Computed values

1. CsPa2S6 in Immm: r²SCAN+rVV10 calculated band gap 0.00 eV
2. LaRu2Ga2 in P4/mmm: DFT (r2SCAN) volume 18.8 Å³ per atom
3. CaPbTi2O6 in R3: at 0 K, r²SCAN+rVV10 largest clamped Pockels coefficient r 29.06 pm/V, clamped n³r in the best direction 404.7 pm/V, largest clamped n³r over the permittivity along the field 8.35 pm/V
4. Tl2PtBr4 in P4/mmm: DFT (r2SCAN) field gradient Vzz at Br 36.64 10²¹ V/m², asymmetry η of the gradient at Br 0.09, quadrupole resonance frequency of ⁷⁹Br 136.9 MHz, quadrupole coupling of ⁷⁹Br 273.5 MHz